Task: estimate the PBEsol result for Sr2NiCuP2 (P-6m2).
Answer: K$_{0}$ 81 GPa

Task: estimate the MACE-MPA-0+D3(BJ) (machine-learned potential) result for YLu$_{3}$Zn$_{4}$P$_{4}$O$_{4}$ (Pm).
Answer: K$_{0}$ 115 GPa

Task: estimate the SevenNet-l3i5 (machine-learned potential) result for ScHfZn$_{2}$ (P4/mmm).
Answer: K$_{0}$ 96 GPa

Task: estimate the PBEsol result for MgIrZn (I4mm).
Answer: K$_{0}$ 116 GPa

Task: estimate the HSE06 result for Sn2SiGeO8 (I-4m2).
Answer: K$_{0}$ 219 GPa

Task: estimate the PET-OMat-S (machine-learned potential) result for Nb$_{3}$VAs$_{4}$Te$_{4}$ (C2).
Answer: K$_{0}$ 84 GPa

Q: What does PBEsol give for MnCo$_{5}$Ga$_{6}$ (Immm)?
A: The K$_{0}$ is 159 GPa.

Task: estimate the LDA result for Ge$_{3}$Te$_{4}$ (R$\bar{3}$m).
Answer: K$_{0}$ 42 GPa

Q: What does r2SCAN give for RbCdSbCl$_{6}$ (P312)?
A: The K$_{0}$ is 15 GPa.

Q: What does SevenNet-0 (machine-learned potential) give for BaMgO$_{2}$ (Pnma)?
A: The K$_{0}$ is 77 GPa.

Q: What does MACE-MPA-0 (machine-learned potential) give for Ni4GeSi3 (Cmc21)?
A: The K$_{0}$ is 156 GPa.

Task: estimate the PBEsol result for Co8Cu (I4/mmm).
Answer: K$_{0}$ 231 GPa

Task: estimate the vdW-DF-cx result for kesterite CuAgZnSnS$_{4}$.
Answer: K$_{0}$ 67 GPa

Task: estimate the PET-OMat-S (machine-learned potential) result for InAuZrTe$_{3}$ (Cmcm).
Answer: K$_{0}$ 27 GPa

Task: estimate the SevenNet-0+D3(BJ) (machine-learned potential) result for ZrHf$_{2}$Se$_{6}$ (P$\bar{3}$1m).
Answer: K$_{0}$ 36 GPa

Q: What does SevenNet-l3i5 (machine-learned potential) give for Cu$_{2}$CdIn$_{2}$Se$_{5}$ (Cm)?
A: The K$_{0}$ is 52 GPa.

Q: What does PBEsol give for Ta4Nb3WIr2 (Amm2) (remark: doubtful: it relaxed to a cell whose proportions differ from the given one's by over 8%)?
A: The K$_{0}$ is 246 GPa.

Task: estimate the PBEsol result for Ca$_{2}$Pb$_{2}$Te$_{3}$S (I4/mmm).
Answer: K$_{0}$ 46 GPa

Task: estimate the HSE06 result for cubic barium fluoride (Fm$\bar{3}$m).
Answer: K$_{0}$ 58 GPa
In experiments on BaF2 (Fm-3m), the bulk modulus is 57 GPa (cubic, polycrystal, 293 K).

Task: estimate the MACE-MPA-0 (machine-learned potential) result for La$_{3}$Ir$_{7}$Rh$_{2}$ (R$\bar{3}$m).
Answer: K$_{0}$ 180 GPa

Q: What does PET-OMAD-S (machine-learned potential) give for In$_{2}$Ag$_{4}$BiSb (Amm2)?
A: The K$_{0}$ is 67 GPa.

Task: estimate the PBEsol result for La2NSeF (C2/m).
Answer: K$_{0}$ 63 GPa

Task: estimate the PBEsol result for Cu$_{2}$CdSiSSe$_{3}$ (Cm).
Answer: K$_{0}$ 73 GPa

Task: estimate the PBEsol+D3(BJ) result for CsRbHCl (R3m).
Answer: K$_{0}$ 14 GPa